{"formula": "Ca₃LaSn₂", "sg": "Pmc2₁", "xc": "r2SCAN", "ΔHf [eV atom⁻¹]": -0.74}
{"formula": "Cu₃BrCl₃", "sg": "P6₃/m", "xc": "r2SCAN+U+rVV10", "plasma frequency ωp [eV]": 1.61, "r.m.s. Fermi speed [×10⁵ m/s]": 1.85, "product of electrical resistivity ρ and carrier mean free path λ [×10⁻¹⁶ Ω m²]": 36.8, "plasma frequency along the direction where it is lowest [eV]": 1.16, "maximum Drude plasma frequency [eV]": 2.25, "product of resistivity and electron mean free path along the most favourable axis [×10⁻¹⁶ Ω m²]": 19.0}